{"compound": "HfAl2O5 (amorphous)", "system": "reaction Hf-O + H2 → Hf-H + H-O of one molecule with one Hf-O bond, at one 2.09 Å bond picked for a low transition state, with the attacked Hf bonded to 6 O, and the leaving O to 2 Al and 1 Hf at angles of 99° and 111° to the bond, at the transition state", "method": "r²SCAN+rVV10", "remark": "a learned potential made the glass; other bonds change too; the attacked bond doesn't fully break", "Bader charge of the attacked Hf [e]": 2.66, "Bader charge of the leaving O [e]": -1.49, "Bader charge of the molecule's attacking H [e]": -0.67, "Bader charge of the transferred H [e]": 0.58}
{"compound": "Hf2Si2O5N2 (amorphous)", "system": "reaction Hf-N + HCl → Hf-Cl + H-N of one molecule with one Hf-N bond, at one 2.06 Å bond picked for a low product, with the attacked Hf bonded to 5 O and 1 N, and the leaving N to 1 Si and 2 Hf at angles of 100° and 120° to the bond, in the product", "method": "r²SCAN+rVV10", "remark": "a learned potential made the glass; other bonds change too; the molecule falls apart with no barrier; the attacked bond doesn't fully break", "Bader charge of the attacked Hf [e]": 2.62, "Bader charge of the leaving N [e]": -1.80, "Bader charge of the molecule's Cl [e]": -0.70, "Bader charge of the transferred H [e]": 0.39}